{"formula": "GeTi₂SnO₈", "sg": "R3m", "xc": "PBEsol", "highest zone-centre vibration of the computed cell [cm⁻¹]": 1015}
{"formula": "CuPt-ordered InAlP2", "sg": "R3m", "xc": "PET-OMat-S+D3(BJ) (machine-learned potential)", "highest zone-centre vibration of the computed cell [cm⁻¹]": 424.1}
{"formula": "WS₂", "case": "atomically thin sheet", "xc": "PBE", "highest zone-centre vibration of the computed cell [cm⁻¹]": 428.1}
{"formula": "GaBAl₂As₂Sb₂", "sg": "Cm", "xc": "PBEsol", "highest zone-centre vibration of the computed cell [cm⁻¹]": 578.1, "energy of mixing from GaAlAsSb and BAlAsSb in the Cm structure [meV/atom]": -29.07}
{"formula": "ordered Si₀.₅Ge₀.₅", "sg": "Cmc2₁", "xc": "PBEsol", "highest zone-centre vibration of the computed cell [cm⁻¹]": 405.1}
{"formula": "Ni2SiO4", "sg": "Fd-3m", "xc": "rigid-ion Morse (force field)", "highest zone-centre vibration of the computed cell [cm⁻¹]": 891.9}
{"formula": "ordered CdBr₀.₅Cl₁.₅", "sg": "Fmm2", "xc": "SevenNet-l3i5+D3(BJ) (machine-learned potential)", "highest zone-centre vibration of the computed cell [cm⁻¹]": 255.7, "energy of mixing from CdCl2 and CdBr2 in the P-4m2 structure [meV/atom]": 2.261}
{"formula": "Ir2RuFe6Ni3", "sg": "Cmmm", "xc": "SevenNet-l3i5 (machine-learned potential)", "highest zone-centre vibration of the computed cell [cm⁻¹]": 308.9}
{"formula": "Y2Ge2O7", "sg": "C2/m", "xc": "PBEsol", "highest zone-centre vibration of the computed cell [cm⁻¹]": 933.3}
{"formula": "Ga₆Te₄SeS", "case": "atomically thin sheet", "xc": "PBEsol", "highest zone-centre vibration of the computed cell [cm⁻¹]": 315.0, "energy of mixing from Ga3Te2Se and Ga3Te2S as such sheets [meV/atom]": 0.221}
{"formula": "ordered In₀.₂₅Ga₀.₇₅Sb", "sg": "P-43m", "xc": "PBEsol", "remark": "doubtful", "highest zone-centre vibration of the computed cell [cm⁻¹]": 199.5}
{"formula": "ZnTe", "xc": "PBEsol", "highest zone-centre vibration of the computed cell [cm⁻¹]": 183.6}
{"formula": "ordered Si₀.₇₅Ge₀.₂₅", "sg": "P-4m2", "xc": "optB88-vdW", "highest zone-centre vibration of the computed cell [cm⁻¹]": 477.7, "energy of mixing from Ge and Si in the Fd-3m structure [meV/atom]": 26.01}
{"formula": "Al₄Ga₂Te₃Se₃", "case": "atomically thin sheet", "xc": "PBE", "highest zone-centre vibration of the computed cell [cm⁻¹]": 422.4}